Calculated properties

Q: What does HSE06 give for PbTaNbO6 in Cm (remark: doubtful: it includes the strain energy of another functional's geometry)?
A: The PbNb2O6–PbTa2O6 mixing energy (C2/m endmembers as reference) is -1.420 meV per atom.